Computed values

## ordered CuIn0.4Ga0.5Al0.1S2 (I-4), carriers: electrons
HSE06 hybrid DFT results
minimum eigenvalue of the electron effective mass tensor at the HSE06 level: 0.20 m₀
effective mass m* of electrons along the axis of largest mass from the HSE06 hybrid functional: 0.21 m₀
assured DOS mass md* for electrons from HSE06: 0.19 m₀
HSE06 conduction-band complexity factor: 0.9
assured HSE06 conduction-band complexity factor: 0.9
minimum same-k energy spacing from the lowest conduction band to the next near the conduction band minimum in HSE06: 1.25 eV

## Ga2AlAs3 (Imm2), carriers: electrons
HSE06 hybrid DFT results
minimum eigenvalue of the electron effective mass tensor at the HSE06 level: 0.09 m₀
effective mass m* of electrons along the axis of largest mass from the HSE06 hybrid functional: 0.10 m₀
assured DOS mass md* for electrons from HSE06: 0.09 m₀
HSE06 conduction-band complexity factor: 0.9
assured HSE06 conduction-band complexity factor: 0.9
minimum same-k energy spacing from the lowest conduction band to the next near the conduction band minimum in HSE06: 1.05 eV